Q: What does r2SCAN+rVV10 give for 2H-tungsten disulfide (space group P6<sub>3</sub>/mmc)?
A: The vibrational free energy at 50 K is 53 meV per atom, the vibrational free energy at 100 K is 51 meV per atom, the vibrational free energy at 200 K is 41 meV per atom, the vibrational free energy at 298 K is 22 meV per atom, the vibrational free energy at 600 K is -75 meV per atom and the vibrational free energy at 1000 K is -261 meV per atom.

Task: estimate the r2SCAN result for TiCoP (space group Pnma).
Answer: vibrational free energy at 50 K 53 meV per atom, vibrational free energy at 100 K 52 meV per atom, vibrational free energy at 200 K 44 meV per atom, vibrational free energy at 298 K 27 meV per atom, vibrational free energy at 600 K -64 meV per atom and vibrational free energy at 1000 K -242 meV per atom